First-principles data

According to r²SCAN+rVV10//rev-vdW-DF2, the reaction AlBr2I* → AlBr2* + I* on Al-terminated Al3Ti(110) (remark: the same calculation in rev-vdW-DF2 missed its lab check; no saddle was found on the path) has an energy barrier of the proposed pathway from the adsorbed reactant of 0.04 eV and a barrier along the proposed path, relative to the gas-phase reactant of -2.30 eV.
According to optB88-vdW//rev-vdW-DF2, the reaction Al(acac)(CH3)2* → Al(acac)(CH3)* + CH3* on Mo(321) (acac: acetylacetonate) (remark: the same calculation in rev-vdW-DF2 missed its lab check; a stray imaginary mode, so a lower structure may lie near; the barrier may be far too high, as the path may not begin at the reactant's lowest pose; no saddle was found on the path) has an energy barrier of the proposed pathway from the adsorbed reactant of 0.84 eV and a barrier along the proposed path, relative to the gas-phase reactant of -2.62 eV.
At the optB88-vdW//rev-vdW-DF2 level, the reaction Co(cyclo[CCHCHCHCH])* → Co* + cyclo[CCHCHCHCH]* on Si-terminated CoSi2(111) (remark: the same calculation in rev-vdW-DF2 missed its lab check; no saddle was found on the path) shows an energy barrier of the proposed pathway from the adsorbed reactant of 0.89 eV.
According to RPBE//rev-vdW-DF2, the reaction Ti(CH3CH(CH3)O)4(NH3)* → Ti(CH3CH(CH3)O)4* + NH3* on N/Ti-terminated TiN(100) (remark: no saddle was found on the path; the top lies below the separated reactants or products) has an energy barrier of the proposed pathway from the adsorbed reactant of -0.10 eV.
At the rev-vdW-DF2 level, Ru(CH3)Cl(CO)3* dissociation into RuCl(CO)3* and CH3* on Ru(0001) (remark: this method missed its lab check; no saddle, as the path falls straight to the products) shows an energy barrier of the proposed pathway from the adsorbed reactant of 0.26 eV.
According to RPBE//rev-vdW-DF2, the reaction Ti(CH3CH(CH3)O)3* → Ti(CH3CH(CH3)O)2* + CH3CH(CH3)O* on Si-terminated C54-TiSi2(111) (remark: no saddle was found on the path) has an energy barrier of the proposed pathway from the adsorbed reactant of 1.28 eV.
At the RPBE//rev-vdW-DF2 level, the reaction AlCpCl2* → AlCl2* + (Cp)* on Al/Sc-terminated Al3Sc(111) (remark: the surface itself rearranges; no saddle, as the path falls straight to the products; the top lies below the separated reactants or products) shows an energy barrier of the proposed pathway from the adsorbed reactant of -0.08 eV and a barrier along the proposed path, relative to the gas-phase reactant of -0.64 eV.
At the rev-vdW-DF2 level, the reaction Al(N(CH3)2)(EtCp)* → Al(N(CH3)2)* + (EtCp)* on Al/Ni-terminated NiAl(110) (remark: this method missed its lab check; no saddle, as the path falls straight to the products) shows an energy barrier of the proposed pathway from the adsorbed reactant of 1.10 eV.